DFT results

crystal; system; method; remark; result
reaction Ru(C6H6)(tmm)* → Ru(tmm)* + C6H6* on Ru(0001); tmm: trimethylenemethane; r2SCAN+rVV10//rev-vdW-DF2; this method puts whole depositions too far uphill; surface reaction energy ΔE, each adsorbate in its own cell -3.17 eV
methylated amorphous SiO2 (a model of SiOCH), with 2.8 Si-CH3 and 1.4 OH per nm²; reaction O-H* + RuCpEt(CO)2 → O-RuEt(CO)2* + CpH (RuCpEt(CO)2 = dicarbonyl(cyclopentadienyl)(ethyl)ruthenium), 1.45 nm² cell; optB88-vdW//r2SCAN+rVV10; "not checked against measurements; one patch of a glass that a learned potential made; the slab may have a lower form"; "energy change of reaction from isolated reactants to adsorbed products -0.14 eV; E(separated products) − E(separated reactants) 0.94 eV; desorption energy of the gaseous by-product 1.09 eV"
the reaction cyclo[CH2CH2CH2CH2CH2CH]* → cyclo[CH2CH2CH2CH2CHCH]* + H* on Ir(211); -; RPBE//rev-vdW-DF2; not checked against measurements; surface reaction energy ΔE, each adsorbate in its own cell -0.55 eV
step NH3* + O* → NH2* + OH* on the Al-terminated γ-TiAl(110) surface; -; rev-vdW-DF2; not checked against measurements; surface reaction energy ΔE, each adsorbate in its own cell 0.67 eV
loss of one H atom from adsorbed CH3C(CH)C(CH2)CH2 to the surface, forming CH3C(C)C(CH2)CH2* and H*, on Al-terminated RuAl(100); -; r2SCAN+rVV10//rev-vdW-DF2; not checked against measurements; surface reaction energy ΔE, each adsorbate in its own cell 0.90 eV
CCC(a) → C2(a) + C(a) on the molybdenum (321) surface; -; RPBE//rev-vdW-DF2; not checked against measurements; surface reaction energy ΔE, each adsorbate in its own cell -0.48 eV
reaction H2* + O* → OH* + H* on Si-terminated Mo3Si(110); -; RPBE//rev-vdW-DF2; not checked against measurements; surface reaction energy ΔE, each adsorbate in its own cell -0.05 eV
the reaction CH* → C* + H* on Al/Ir-terminated IrAl(110); -; r2SCAN+rVV10//rev-vdW-DF2; not checked against measurements; surface reaction energy ΔE, each adsorbate in its own cell 0.32 eV
reaction W(N(CH3)2)2* → W(CH3NCH2)(N(CH3)2)* + H* on W(110); -; optB88-vdW//rev-vdW-DF2; this method puts whole depositions too far uphill; surface reaction energy ΔE, each adsorbate in its own cell -0.56 eV
otherwise H-covered Si(001)-2×1; "reaction Si2H5* → SiH* + SiH4(g) (elimination from an adsorbed fragment; the group's SiH3 leaves with one of its own H atoms) at the two atoms of one dimer (Si-Si2H5 and Si-H), 2.36 nm² cell"; r2SCAN+rVV10; not checked against measurements; "ΔE_rxn (separated products) 2.06 eV; reaction energy with products still adsorbed 1.83 eV; desorption energy of the gaseous product 0.23 eV"
RhCl3(ads) → RhCl2(ads) + Cl(ads) on the Rh(211) surface; -; r2SCAN+rVV10//rev-vdW-DF2; "this method puts whole depositions too far uphill; the slab's lower magnetic state isn't used"; surface reaction energy ΔE, each adsorbate in its own cell -0.48 eV
the reaction CH3CHC(CH)CHCHCH* → CHCHCHCCH* + CH3CH* on Si-terminated CoSi2(111); -; rev-vdW-DF2; not checked against measurements; surface reaction energy ΔE, each adsorbate in its own cell 0.07 eV
NH* + O* → OH* + N* on an Al/Co-terminated CoAl(110) slab; -; optB88-vdW//rev-vdW-DF2; not checked against measurements; surface reaction energy ΔE, each adsorbate in its own cell 0.56 eV
uncovered amorphous HfO2 surface; "etch step (*Br)2(*O)2HfBr2 → the surface without it + HfBr4(g) (HfBr4 leaving; once the site has reacted with 4 HBr), 1.19 nm^2 surface supercell"; ωB97M-V//r2SCAN+rVV10; "not checked against measurements; one patch of a glass that a learned potential made; other bonds change too"; "reaction energy including product desorption 2.57 eV; product desorption energy 2.17 eV"
reaction TiI* → Ti* + I* on Si-terminated C54-TiSi2(111) precovered with 8.8 Si per nm²; cell cross-section 1.36 nm^2; RPBE//rev-vdW-DF2; this method puts whole depositions too far uphill; surface reaction energy ΔE, each adsorbate in its own cell 0.74 eV
HCN* ⟶ CH* + N* at the Si-terminated (011) facet of PtSi (lattice constants b < a < c); -; rev-vdW-DF2; "not checked against measurements; the surface itself rearranges"; surface reaction energy ΔE, each adsorbate in its own cell 1.55 eV
native oxide of molybdenum, modeled as amorphous MoO3 with 4.1 OH per nm²; reaction O-H* + Hf(MeCp)2Me(OMe) → O-Hf(MeCp)2(OMe)* + CH4 (Hf(MeCp)2Me(OMe) = methoxo(methyl)bis(methylcyclopentadienyl)hafnium), simulation cell cross-section 1.46 nm²; r2SCAN+rVV10; "not checked against measurements; one patch of a glass that a learned potential made"; "E(separated products) − E(separated reactants) -2.56 eV; overall energy change from isolated reactants to isolated products (with annealing of the surface) -2.68 eV"
a-Si:H with 10 at.% H (H12Si108 model); reaction Si-H + HF → Si-F + H2 of one molecule with one Si-H bond, at one 1.49 Å bond picked as typical, with the attacked Si bonded to 2 H and 2 Si, and the leaving H to 1 Si; r2SCAN+rVV10; "this method missed its lab check on reaction energies; a learned potential made the glass; some cells of the glass have a lower form"; final-state energy relative to the free reactant molecule and pristine glass (by-product in the gas phase, negative if exoergic) -1.00 eV
reaction ZrI4* → ZrI3* + I* on Si-terminated ZrSi2(021) (axes c < a < b); -; optB88-vdW//rev-vdW-DF2; this method puts whole depositions too far uphill; surface reaction energy ΔE, each adsorbate in its own cell -0.80 eV
otherwise clean Si0.5Ge0.5(001)-(2×1) coherently strained to Si (−2.0% strain); "reaction SiCl2* → SiCl* + Cl* (decomposition of an adsorbed fragment; the group's Cl moves to a surface Si atom that is two bonds from its site) bridging the two atoms of one dimer (Si and Si), periodic surface cell, 2.36 nm²"; RPBE//r2SCAN+rVV10; "not checked against measurements; one random arrangement of the alloy"; "reaction energy ΔE 0.03 eV; ΔE to the best-site product found -0.04 eV"
H2* + Cl* → HCl* + H* on an Co/Si-terminated CoSi(100) slab; -; rev-vdW-DF2; not checked against measurements; surface reaction energy ΔE, each adsorbate in its own cell 1.14 eV
bare TiN(100); reaction benzaldehyde → C7H6O* (in which its C bonds to the surface's N), 1.16 nm² cell; RPBE//r2SCAN+rVV10; not checked against measurements; energy change of reaction from isolated reactants to adsorbed products 0.56 eV
clean (111) surface of copper; "reaction Ru(EtCp)(dmpd) → C14H19Ru* + H* (by C-H scission; Ru(EtCp)(dmpd) = (2,4-dimethylpentadienyl)(ethylcyclopentadienyl)ruthenium), simulation cell cross-section 0.88 nm²"; rev-vdW-DF2//r2SCAN+rVV10; not checked against measurements; energy change of reaction from isolated reactants to adsorbed products -0.49 eV
surface reaction CHNC(a) → CH(a) + CN(a) over Si-terminated IrSi(011) (axes b < a < c); -; r2SCAN+rVV10//rev-vdW-DF2; not checked against measurements; surface reaction energy ΔE, each adsorbate in its own cell 0.38 eV
chlorinated α-Al2O3(0001) surface with 5.1 terminal Cl/nm² and 5.1 bridging OH/nm²; etch step *AlCl + HCl(g) → *AlCl-Cl + H (on 1 Cl) (HCl splitting its H-Cl bond), supercell cross-section 1.37 nm²; HSE06-D3(BJ)//r2SCAN+rVV10; "not checked against measurements; other bonds change too; the product isn't quite the equation's"; E_rxn (product minus isolated reactants) -0.21 eV
β-Si3N4(0001) with surface group densities of 6.0 nm⁻² (OH) and 6.0 nm⁻² (NH); reaction Mo(MeCp)(CO)2(NO) → Mo(MeCp)(CO)(NO)* + CO (Mo(MeCp)(CO)2(NO) = dicarbonyl(methylcyclopentadienyl)(nitrosyl)molybdenum), simulation cell cross-section 1.50 nm²; ωB97M-V//r2SCAN+rVV10; "not checked against measurements; the slab has a lower form"; "energy change of reaction from isolated reactants to adsorbed products 0.15 eV; E(separated products) − E(separated reactants) 0.24 eV; desorption energy of the gaseous by-product 0.09 eV"
the reaction Mo(HBr)(NH2)* → Mo(NH2)* + HBr* on Mo/N-terminated β-Mo2N(001); -; optB88-vdW//rev-vdW-DF2; this method puts whole depositions too far uphill; surface reaction energy ΔE, each adsorbate in its own cell 0.19 eV
the reaction CH2NCH* → CH2N* + CH* on Si-terminated tetragonal MoSi2(112); -; rev-vdW-DF2; "not checked against measurements; the surface itself rearranges"; surface reaction energy ΔE, each adsorbate in its own cell -0.59 eV
OH(a) → H(a) + O(a) dissociation step on the Co(0001) facet; -; RPBE//rev-vdW-DF2; not checked against measurements; surface reaction energy ΔE, each adsorbate in its own cell -0.24 eV
the reaction iPr-dad* → CH3CH(CH3)NCHCNCH(CH3)CH3* + H* on Si-terminated NiSi2(111); iPr-dad: 1,4-diisopropyl-1,4-diazabutadiene; RPBE//rev-vdW-DF2; not checked against measurements; surface reaction energy ΔE, each adsorbate in its own cell 0.62 eV
dissociation of adsorbed Ta(HBr)(NH)Br2 to adsorbed Ta(NH)Br2 and HBr on N-terminated ε-TaN(10-11); -; optB88-vdW//rev-vdW-DF2; this method puts whole depositions too far uphill; surface reaction energy ΔE, each adsorbate in its own cell -0.60 eV